Within r²SCAN with a full core hole, an O atom (of a hydroxyl; neighbours Zn at 2.09 Å (which has 4 O), Zn at 2.11 Å (4 O), In at 2.26 Å (6 O); H at 0.975 Å; 0.98 Å from the defect) at interstitial H (charge +1; as a hydroxyl; nearest metals Zn at 2.4 Å, In at 2.5 Å, Zn at 2.6 Å, Ga at 3.3 Å and Ga at 3.7 Å) in low-density amorphous InGaZnO4 (4.75 g/cm³) (1 eV line broadening, absolute energy scale set by the measured peak of ZnO) (remark: such values missed their lab check; a learned potential made the glass) is found to have an onset of the O K-edge absorption (where the cross-section reaches 0.25 Mb) of 533.52 eV, a centroid of the O K-edge absorption (over 528 to 548 eV) of 539.04 eV, a peak energy of the O K-edge absorption (1st of 3 peaks) of 535.7 eV, a peak energy of the O K-edge absorption (2nd of 3 peaks) of 536.9 eV and a peak energy of the O K-edge absorption (3rd of 3 peaks) of 541.3 eV.